Simulation summary

Formula & Symmetry & Case & Theory & Remark & Result \\
\hline
wurtzite gallium mononitride & - & Be at the Ga position neighboring F at the N position, charge +1 & DFT-r2SCAN & - & average net Bader charge of 2 gallium atoms at a distance of 3.9 Å from the defect centre 1.60 e; Bader charge of one N atom 4.1 Å from the defect center -1.61 e; Bader charge of one N atom 4.2 Å from the defect center -1.61 e \\
periclase (magnesium monoxide) & - & Ga at the Mg position neighboring an O vacancy, charge +1, atom: Ga with 5 O at 2.13 to 2.22 Å, part of the defect & DFT-r2SCAN & - & ground-state partial charge on gallium from Bader analysis 0.58 e \\
HfC & Fm-3m & Ga migration by the interstitial mechanism & DFT-r2SCAN & - & Q$_{Bader}$(Ga), lowest-energy state 0.72 e; local magnetic moment on Ga in the most stable configuration 0 Bohr magnetons; relaxation volume in the lowest-energy state 19.4 Å³; d$_{min}$(Ga-C) in the lowest-energy configuration 2.01 Å; d$_{min}$(Ga-Hf) in the lowest-energy configuration 2.36 Å \\
pristine (010) facet of β-phase Ga$_2$O$_3$ & - & surface Ga atom (bonded to 3 O, and to Cl of the adsorbate; level with the adsorbate-free surface's top heavy atom) beside reacted Cl2 (split into Cl (on O) and Cl (on Ga)), coverage 0.73 per nm² & r2SCAN on r2SCAN+rVV10 geometries & the surface is metastable, as it has a lower form; other products may be lower & Bader effective charge of gallium in the ground state 1.84 e; Q$_{Bader}$ of Ga (final state, incl. core-hole charge) 2.19 e \\
zinc-blende GaAs & F-43m & Mg on Ga's site next to a vacancy of As, charge -2, atom: Ga with 3 As at 2.51 to 2.63 Å and 1 Mg at 2.89 Å, 2.0 Å from the defect & DFT-r2SCAN & - & ground-state partial charge on gallium from Bader analysis 0.09 e; change in Ga Bader charge relative to the perfect crystal -0.58 e \\
hafnium(III) nitride & Fm$\bar{3}$m & vacancy-mediated migration of Ga, on Hf's site, paired with a vacancy of Hf & DFT-r2SCAN & - & QTAIM (Bader) net atomic charge of Ga at the saddle point 0.81 e; magnetic moment of Ga at the transition state 0 Bohr magnetons; defect relaxation volume in the saddle-point configuration 6.1 Å³; shortest Ga-N interatomic distance at the saddle point 2.01 Å; shortest Ga-Hf interatomic distance at the saddle point 2.51 Å \\
zinc-blende gallium monophosphide & - & Zn at the Ga position, charge -1, atom: Ga with 4 P at 2.34 to 2.37 Å, 3.8 Å from the defect & DFT-r2SCAN & - & ground-state partial charge on gallium from Bader analysis 0.80 e; change in Ga Bader charge relative to the perfect crystal 0.00 e \\
ScAl & Pm$\bar{3}$m & vacancy-mediated migration of Ga, starting from Ga on Sc's site and a vacancy of Sc, whose lowest pair has Ga moved to Al's site & DFT-r2SCAN & - & QTAIM (Bader) net atomic charge of Ga at the saddle point -1.65 e; magnetic moment of Ga at the transition state 0 Bohr magnetons; defect relaxation volume in the saddle-point configuration -7.5 Å³; shortest Ga-Al interatomic distance at the saddle point 2.68 Å; shortest Ga-Sc interatomic distance at the saddle point 2.70 Å \\
NbN & P-6m2 & Ga on N's site & DFT-r2SCAN & - & Ga Bader charge -0.70 e; Ga site moment, m(Ga) 0 Bohr magnetons; trace of the relaxation volume tensor 12.6 Å³; shortest Ga-Nb interatomic distance 2.36 Å; shortest Ga-N interatomic distance 2.93 Å \\
tungsten hemicarbide & P$\bar{3}$1m & interstitial Ga (Ga$_{i}$) diffusion & DFT-r2SCAN & - & Q$_{Bader}$(Ga), lowest-energy state 0.01 e; local magnetic moment on Ga in the most stable configuration 0 Bohr magnetons; relaxation volume in the lowest-energy state 13.1 Å³; d$_{min}$(Ga-C) in the lowest-energy configuration 2.28 Å; d$_{min}$(Ga-W) in the lowest-energy configuration 2.45 Å \\
molybdenum hemicarbide & Pbcn & Ga at the C position & DFT-r2SCAN & - & Ga Bader charge -0.62 e; Ga site moment, m(Ga) 0 Bohr magnetons; trace of the relaxation volume tensor 14.0 Å³; shortest Ga-Mo interatomic distance 2.35 Å; shortest Ga-C interatomic distance 3.03 Å \\
clean, distorted cubic TaN(100) surface & - & Ga atom (in Cl2Ga; bonded to 2 Cl, and to Ta of the surface) of reacted GaCl3 (split into Cl2Ga (on Ta) and Cl (on Ta)), coverage 0.65 per nm² & r2SCAN on r2SCAN+rVV10 geometries & the thin slab distorts; the surface is metastable, as it has a lower form; other products may be lower & Bader effective charge of gallium in the ground state 0.60 e; Q$_{Bader}$ of Ga (final state, incl. core-hole charge) 0.54 e; Bader electrons gained by the adsorbate upon core-hole creation (overestimates the charge transfer) 1.01 \\
hydroxylated wurtzite ZnO(0001), with 5.6 bridging OH per nm² & - & Ga atom (in C4H10Ga; bonded to 2 C, and to 2 O of the surface) of reacted GaEt3 (split into C4H10Ga (on O) and C2H5 (on Zn)), coverage 0.92 per nm² & r2SCAN on r2SCAN+rVV10 geometries & the slab has an unscreened polarization field; other products may be lower & Bader effective charge of gallium in the ground state 1.51 e; Q$_{Bader}$ of Ga (final state, incl. core-hole charge) 1.82 e; Bader electrons gained by the adsorbate upon core-hole creation (overestimates the charge transfer) 0.27 \\